rock-salt LiBr (Fm-3m), on the r2SCAN+rVV10 structure by r2SCAN meta-GGA => clamped-ion dielectric permittivity ε(∞) 3.25 [lab value: electronic permittivity 3.19 (square of refractive index, labelled sodium D line)]